| crystal | symmetry | case | method | remark | result | measured |
|---|---|---|---|---|---|---|
| free-standing (0001) film of 5 cation layers cut from layered hexagonal (P63/mmc) AlN | - | indexed on a 3.3 × 3.3 × 4.1 Å cell, bare | PBEsol on r2SCAN+rVV10 geometries | not checked against measurements | surface energy (mean of both faces) 0.96 J/m2; energy relative to the bulk wurtzite (P63mc) phase 407.3 meV per cation; energy of the crystal that it was cut from relative to the bulk wurtzite (P63mc) phase 183.6 meV per cation; magnitude of the difference between its faces' vacuum levels 0.00 eV | - |
| free-standing (010) slab of monoclinic (P21/c) ZrO2 with 6 cation layers | - | with 1 × (O added as a peroxide) on each face per 27 Å² cell | LDA on r2SCAN+rVV10 geometries | not checked against measurements | surface energy (mean of both faces, relative to the crystal and free O2 at 0 K) 1.26 J/m2; energy relative to the bulk monoclinic (P21/c) phase and free O2 at 0 K 351.2 meV per cation; energy change from the bare film (per O added as a peroxide, taking up O2, negative if favorable) -0.536 eV; magnitude of the difference between its faces' vacuum levels 0.00 eV | - |
| a free-standing (100) film of 2 cation layers cut from body-centred tetragonal (P42/mnm) ZnO | - | indexed on a 5.5 × 5.5 × 3.3 Å cell, bare | PBEsol on r2SCAN+rVV10 geometries | not checked against measurements | surface energy (mean of both faces) 0.62 J/m2; energy relative to the bulk wurtzite (P63mc) phase 406.5 meV per cation; energy of the crystal that it was cut from relative to the bulk wurtzite (P63mc) phase 61.9 meV per cation; magnitude of the difference between its faces' vacuum levels 0.00 eV | - |
| unsupported (0001) slab of corundum-type α-Al2O3 (space group R-3c) containing 8 cation layers | - | indexed on a 4.8 × 4.8 × 13.0 Å cell, with 3 H2O taken up on each face per 20 Å² cell | r2SCAN+rVV10 | this method missed its lab check | surface energy (mean of both faces, relative to the crystal and free H2O at 0 K) -0.74 J/m2; energy change from the bare film (per H2O taken up, negative if favorable) -1.175 eV | - |
| free-standing (-101) slab of monoclinic (P21/c) Hf0.5Zr0.5O2 with 8 cation layers | - | Hf and Zr in alternate planes, with 3 × (O replaced by 2 F) on each face per 35 Å² cell | PBEsol on r2SCAN+rVV10 geometries | not checked against measurements | surface energy (mean of both faces, relative to the crystal and free HF and H2O at 0 K) -0.84 J/m2; energy relative to the bulk monoclinic (P21/c) phase and free HF and H2O at 0 K -228.4 meV per cation; energy change from the bare film (per O replaced by 2 F, taking up HF and giving off H2O, negative if favorable) -1.632 eV; magnitude of the difference between its faces' vacuum levels 0.00 eV | - |
| orthorhombic HfSi (101) surface | No. 62 | outer planes as cut: Hf/Hf/HfSi/Si at depths of 0.0/0.4/1.5/1.9 Å, axes: 6.9 × 3.8 × 5.2 Å | r2SCAN+rVV10//rev-vdW-DF2 | not checked against measurements | surface energy (at mid-range chemical potentials) 3.13 J/m2 | - |
| hexagonal Ru (10-10) surface | No. 194 | unreconstructed, terrace ending in a close pair of planes | LDA on rescaled PBEsol geometries | not checked against measurements | surface energy 3.57 J/m2 | - |
| Al3Ta | I4/mmm | (213) surface, outer planes as cut: Al/Al/Ta/Al at depths of 0.0/0.4/0.7/1.1 Å, axes: 3.8 × 3.8 × 8.6 Å | optB88-vdW//rev-vdW-DF2 | not checked against measurements | surface energy (at mid-range chemical potentials) 1.78 J/m2 | - |
| unsupported (110) nanosheet comprising 3 cationic layers of orthorhombic Pbcn-HfO2 | - | indexed on a 4.9 × 5.7 × 5.2 Å cell, bare | one-shot HSE06 on r2SCAN+rVV10 orbitals and geometries | not checked against measurements | surface energy (mean of both faces) 1.46 J/m2; energy relative to the bulk monoclinic (P21/c) phase 660.5 meV per cation; energy of the crystal that it was cut from relative to the bulk monoclinic (P21/c) phase 65.4 meV per cation | - |
| Mo3Si | Pm-3n | (111) surface, outer planes as cut: Si/Mo3/Si/Mo3 at depths of 0.0/0.7/1.4/2.1 Å | rev-vdW-DF2 | not checked against measurements | surface energy (at mid-range chemical potentials) 2.97 J/m2; surface energy (Si-poor limit) 3.02 J/m2; surface energy (Si-rich limit) 2.93 J/m2 | - |
| cubic AlPd (110) surface | No. 198 | outer planes as cut: Pd/AlPd/Al/Al at depths of 0.0/0.7/1.4/1.8 Å | RPBE//rev-vdW-DF2 | not checked against measurements | surface energy 1.52 J/m2 | - |
| unsupported (110) slab of rutile SnO2 (space group P42/mnm) containing 5 cation layers | - | bare | PBEsol on r2SCAN+rVV10 geometries | not checked against measurements | surface energy (mean of both faces) 1.18 J/m2; energy relative to the bulk rutile (P42/mnm) phase 315.7 meV per cation; magnitude of the difference between its faces' vacuum levels 0.00 eV | - |
| unsupported 5-cation-layer slab model of the (111) surface of cubic fluorite CeO2 (Fm-3m) | - | with 5 H2O taken up on each face per 51 Å² cell | one-shot HSE06 on r2SCAN+rVV10 orbitals and geometries | the same calculation in r2SCAN+rVV10 missed its lab check | surface energy (mean of both faces, relative to the crystal and free H2O at 0 K) -0.18 J/m2; energy change from the bare film (per H2O taken up, negative if favorable) -0.626 eV | - |
| orthorhombic ScSi (111) surface | No. 63 | outer planes as cut: Si/Sc/Sc/Si at depths of 0.0/0.1/0.7/0.9 Å, axes: 4.0 × 9.9 × 3.7 Å | r2SCAN+rVV10//rev-vdW-DF2 | not checked against measurements | surface energy 1.47 J/m2 | - |
| tetragonal Pt2Si (301) surface | No. 139 | outer planes as cut: Pt/Pt/Si/Pt at depths of 0.0/0.6/1.0/1.3 Å, axes: 4.0 × 4.0 × 6.0 Å | rev-vdW-DF2 | not checked against measurements | surface energy (at mid-range chemical potentials) 2.14 J/m2; surface energy (Si-poor limit) 1.98 J/m2; surface energy (Si-rich limit) 2.30 J/m2 | - |
| orthorhombic Ni2Si (111) surface | No. 62 | outer planes as cut: Si/Si/Ni2/Si at depths of 0.0/0.2/0.4/0.6 Å, axes: 5.0 × 3.7 × 7.0 Å | RPBE//rev-vdW-DF2 | not checked against measurements | surface energy (at mid-range chemical potentials) 1.76 J/m2 | - |
| cubic AlNi (501) surface | No. 221 | unreconstructed, vicinal to Al-ended (100), lowest-energy edge termination in PBEsol at midway chemical potentials, whose least coordinated atom is Al with 8 neighbours, with 0.5 fewer Al atoms per period than the crystal and its terraces would have | LDA on rescaled PBEsol geometries | not checked against measurements | surface energy (chemical potentials midway between the pure elements' limits) 2.20 J/m2 | - |
| orthorhombic Rh2Si (100) surface | No. 62 | outer planes as cut: Si/Rh/Rh/Rh at depths of 0.0/0.3/1.1/1.3 Å, axes: 5.5 × 3.9 × 7.4 Å | optB88-vdW//rev-vdW-DF2 | not checked against measurements | surface energy 2.37 J/m2 | - |
| cubic Cu (301) surface | No. 225 | unreconstructed, vicinal to (100) | LDA on rescaled PBEsol geometries | not checked against measurements | surface energy 2.15 J/m2 | Cu (Fm-3m): mean surface energy = 1.65 J/m² (solid-vapor) |
| tetragonal Al3V (101) surface | No. 139 | outer planes as cut: Al/V/Al/Al at depths of 0.0/0.9/1.7/2.6 Å, axes: 3.8 × 3.8 × 8.3 Å | r2SCAN+rVV10//rev-vdW-DF2 | not checked against measurements | surface energy (at mid-range chemical potentials) 2.44 J/m2 | - |
| CuAl | C2/m | (310) surface, outer planes as cut: Al/Al/Al/Cu at depths of 0.0/0.1/0.2/0.5 Å, axes: 12.1 × 4.1 × 6.9 Å | optB88-vdW//rev-vdW-DF2 | not checked against measurements | surface energy (at mid-range chemical potentials) 1.38 J/m2 | - |
| unsupported (10-10) slab of corundum-type α-Ga2O3 (space group R-3c) containing 6 cation layers | - | indexed on a 5.0 × 5.0 × 13.4 Å cell, bare | one-shot HSE06 on r2SCAN+rVV10 orbitals and geometries | not checked against measurements | surface energy (mean of both faces) 1.54 J/m2; energy relative to the bulk β (C2/m) phase 610.4 meV per cation; energy of the crystal that it was cut from relative to the bulk β (C2/m) phase 72.4 meV per cation | - |
| hexagonal Al5W (10-11) surface | No. 182 | outer planes as cut: Al/W/Al/Al at depths of 0.0/0.3/0.6/1.0 Å | optB88-vdW//rev-vdW-DF2 | not checked against measurements | surface energy (at mid-range chemical potentials) 1.95 J/m2 | - |
| orthorhombic ZrSi2 (111) surface | No. 63 | outer planes as cut: Si/Zr/Zr/Si at depths of 0.0/0.1/0.9/1.0 Å, axes: 3.7 × 14.8 × 3.7 Å | RPBE//rev-vdW-DF2 | not checked against measurements | surface energy (at mid-range chemical potentials) 1.49 J/m2 | - |